Calculated properties

formula; symmetry; system; functional; remark; result
molybdenum tin silicide (MoSnSi); No. 153; (0001) biaxial strain, ε = -3%; r2SCAN+D3(BJ); -; lowest zone-center optical phonon frequency (negative if imaginary) 106.1 cm-1
wurtzite CdSe; No. 186; uniaxial strain ∥ [11-20]: +1.5%; PBE; -; lowest zone-center optical phonon frequency (negative if imaginary) 30.87 cm-1
ReSSe; No. 164; -; vdW-DF-cx; -; lowest zone-center optical phonon frequency (negative if imaginary) 25.90 cm-1
N2SiZn; No. 156; (11-20) biaxial strain, ε = +3%; PET-MAD-S 1.6 (machine-learned potential); -; lowest zone-center optical phonon frequency (negative if imaginary) 177.2 cm-1
Li6CoBi2; P-62m; -; PET-OMat-S (machine-learned potential); -; lowest zone-center optical phonon frequency (negative if imaginary) 29.24 cm-1
P2PbSi; No. 160; pressurized to 2 GPa; PBE+D3(BJ); doubtful: the k-mesh, or the interpolation on it, may be too coarse; lowest zone-center optical phonon frequency (negative if imaginary) 56.62 cm-1
yttrium molybdenum silicide (YMoSi); No. 129; -; SevenNet-0 (machine-learned potential); -; lowest zone-center optical phonon frequency (negative if imaginary) 99.61 cm-1
MnP-type GePd; No. 62; -; PBEsol; -; lowest zone-center optical phonon frequency (negative if imaginary) 87.32 cm-1
bismuth arsenide (BiAs); No. 160; -; PBE; -; lowest zone-center optical phonon frequency (negative if imaginary) 105.7 cm-1
MgZnAsBr; R3m; -; MACE-MPA-0 (machine-learned potential); -; lowest zone-center optical phonon frequency (negative if imaginary) -57.70 cm-1
alpha-MoSi2; No. 139; uniaxial strain ∥ [001]: +2.4%; PBE; -; lowest zone-center optical phonon frequency (negative if imaginary) 265.1 cm-1
rubidium potassium chloride (RbKCl2); No. 123; -; PBE; -; "lowest zone-center optical phonon frequency (negative if imaginary) 29.00 cm-1; mean clamped-ion dielectric constant 2.572; directionally averaged long-wavelength refractive index 1.604; ne − no 0.000"
barium tin titanium oxide (Ba2SnTiO6); No. 225; pressurized to 3 GPa; PBEsol; -; "lowest zone-center optical phonon frequency (negative if imaginary) 128.2 cm-1; mean clamped-ion dielectric constant 5.296"
Al3AsP2; No. 156; uniaxial strain ∥ [0001]: +1.5%; PBEsol; -; lowest zone-center optical phonon frequency (negative if imaginary) 75.59 cm-1
gallium aluminum nitride (GaAlN2); No. 156; (0001) biaxial strain, ε = +2%; PBEsol; -; lowest zone-center optical phonon frequency (negative if imaginary) 184.9 cm-1
Fe-Co-Ni compound Fe2CoNi2; No. 166; -; MACE-MPA-0 (machine-learned potential); -; lowest zone-center optical phonon frequency (negative if imaginary) 66.54 cm-1
lithium niobium oxide (LiNbO2); No. 194; -; PBE; -; "lowest zone-center optical phonon frequency (negative if imaginary) 65.08 cm-1; mean clamped-ion dielectric constant 8.628"
BiCa4OSb; No. 107; -; LDA; -; lowest zone-center optical phonon frequency (negative if imaginary) 70.67 cm-1
tungsten selenide (WSe2); -; 2D sheet, biaxial strain ε∥ = -0.5%; PBEsol; -; lowest zone-center optical phonon frequency (negative if imaginary) 175.0 cm-1
scandium indium nitride (ScInN2); No. 166; (0001) biaxial strain, ε = +1.2%; PET-OMat-S (machine-learned potential); -; lowest zone-center optical phonon frequency (negative if imaginary) 129.8 cm-1
CHfN4V4; No. 160; -; MACE-MPA-0 (machine-learned potential); -; lowest zone-center optical phonon frequency (negative if imaginary) 79.82 cm-1
AsIn4P2Sb; No. 115; (001) biaxial strain, ε = +0.75%; PBE+D3(BJ); -; lowest zone-center optical phonon frequency (negative if imaginary) 51.95 cm-1
Ni2In-type Rb2S; -; -; PBEsol; -; "lowest zone-center optical phonon frequency (negative if imaginary) 25.16 cm-1; mean clamped-ion dielectric constant 3.932"
GeIn2O7Si; No. 8; -; PBEsol; -; "lowest zone-center optical phonon frequency (negative if imaginary) 103.9 cm-1; mean clamped-ion dielectric constant 3.744; directionally averaged long-wavelength refractive index 1.935"
C4GeSi3; No. 156; -; PET-OMAD-S (machine-learned potential); -; lowest zone-center optical phonon frequency (negative if imaginary) 143.7 cm-1
Sr2AlNbO6; P4/mmm; -; PBEsol; -; lowest zone-center optical phonon frequency (negative if imaginary) -45.92 cm-1
PtSSe; -; sheet; SevenNet-0 (machine-learned potential); -; lowest zone-center optical phonon frequency (negative if imaginary) 117.2 cm-1
HfTiS4; Cmmm; -; MACE-MPA-0 (machine-learned potential); -; lowest zone-center optical phonon frequency (negative if imaginary) 64.13 cm-1
hexagonal Na3Sb; No. 194; -; PBEsol; -; lowest zone-center optical phonon frequency (negative if imaginary) 46.04 cm-1
magnesium zinc oxide (MgZnO2); No. 164; uniaxial strain ∥ [11-20]: -2.4%; PBEsol; -; lowest zone-center optical phonon frequency (negative if imaginary) 78.82 cm-1
calcium osmium hydride (Ca2OsH6); No. 225; (110) biaxial strain, ε = +1%; MACE-MPA-0 (machine-learned potential); -; lowest zone-center optical phonon frequency (negative if imaginary) 137.2 cm-1
Ba2ZnN2; I4/mmm; -2% biaxial strain in the (100) plane; MACE-MPA-0 (machine-learned potential); -; lowest zone-center optical phonon frequency (negative if imaginary) 73.48 cm-1